Simulation summary

lead metastannate(11-20) surface (R-3), 8.2 Å thick
functional: r²SCAN+rVV10
ionization potential: 6.4 eV